Formula & Symmetry & Theory & Remark & Result \\
\hline
Rb2PtI4Cl2 & I4/mmm & r2SCAN+rVV10 & - & computed band gap 0.51 eV \\
Ba$_2$O$_6$PuSr & P2$_1$/c & DFT (r2SCAN) & the magnetic order is undecided & largest atomic magnetic moment 2.05 μB; saturation magnetization 0.00 T; energy of the lowest non-ferromagnetic order relative to the ferromagnetic state -1 meV per magnetic atom \\
Sr6Ni2Sn & Immm & DFT (r2SCAN) & - & volume per atom 34.6 Å³/atom \\
H$_2$Mn & I4/mmm & DFT (r2SCAN) & - & theoretical density 5.10 g/cc; cohesive energy 2.68 eV/atom; density of states at the Fermi level 0.176 per eV per atom \\
GaPd$_2$Zr & Fm$\bar{3}$m & DFT (r2SCAN) & - & volume per atom 16.5 Å³/atom \\
Li$_3$MgZn$_4$ & I$\bar{4}$2d & DFT (r2SCAN) & - & E$_f$ -0.20 eV/atom \\
IrVCl6 & R-3 & r2SCAN+U & - & net magnetization 0.00 μ_B/atom \\
O$_6$Se$_2$Th & C2/c & G0W0 with spin-orbit coupling & - & computed band gap 6.88 eV \\
Ba$_2$O$_6$ReZr & Fm$\bar{3}$m & DFT (r2SCAN) & - & E$_f$ -2.97 eV/atom \\
Tl2AgSbSe4 & I-42m & DFT (r2SCAN) & - & r2SCAN high-frequency relative permittivity 9.58 \\
AsCd$_3$I$_3$ & Amm2 & hybrid DFT (HSE06) & - & computed band gap 1.65 eV \\
Cs$_3$ITe & Pm$\bar{3}$m & hybrid DFT (HSE06) & - & computed band gap 1.99 eV \\
IrLu$_3$O$_6$ & R$\bar{3}$ & DFT (r2SCAN) & - & theoretical density 10.28 g/cc; E$_{hull}$ (compound itself excluded from the hull) 72 meV per atom; cohesive energy 6.75 eV/atom \\
BrEu$_2$N & R$\bar{3}$m & r2SCAN+U & - & energy of the trivalent state relative to the divalent state 1.01 eV per ion; volumetric shrinkage −ΔV/V on valence change from 2+ to 3+ 11.9 % \\
CuF$_2$O$_2$Si & P2$_1$/m & r2SCAN+rVV10 & the magnetic order is undecided & net magnetization 0.17 μ_B/atom \\
Sr2CrVO6 & P4/mmm & r2SCAN+U & - & net magnetization 0.00 μ_B/atom \\